## rhombohedral YOF in R-3m, Br on O's site
DD-RSH-CAM results
remark: the carriers may be the host's own; a charge may not be stable; the host's gap may be too wide; this method missed its lab check
(-1/0) level relative to the valence band maximum: 7.23 eV
(-1/0) level's depth below the conduction band minimum: 1.29 eV

## a-InGaO (In:Ga = 1:2), In atom (bonded to 5 O; 3.31 Å from the defect) at an O vacancy (charge 0; the missing O was bonded to 3 Ga; nearest metals Ga at 1.6 Å, Ga at 2.0 Å, Ga at 2.1 Å, In at 3.3 Å and Ga at 3.4 Å)
r²SCAN results
remark: not checked against measurements; a learned potential made the glass; includes a lasting rearrangement of the glass; with the core hole its sign may differ
initial-state ΔBE(In 1s) vs. the In mean in the defect-free film: 0.38 eV
initial-state ΔBE(In 1s) vs. the same atom without the defect: 0.14 eV

## gas-phase adduct of WO2(NH2)Cl with NH3 preceding protonolysis to WO2(NH2)2 and HCl, multiplicity = 1
ωB97M-V//ωB97X-D3(BJ) results
remark: not checked against measurements
ΔH(298 K) relative to separated reactants: -65.7 kJ mol⁻¹

## Ga at an Ir site in a-Ir45Ta55, mean value over the sites sampled
PBEsol on r²SCAN geometries results
remark: not checked against measurements; a learned potential made the glass; only 2 sites gave a value; sites were chosen for an easy hop of the host's atom
binding energy to a neighboring Ir vacancy (positive = attractive): -0.11 eV
activation barrier for a jump into an adjacent vacant Ir site: 0.80 eV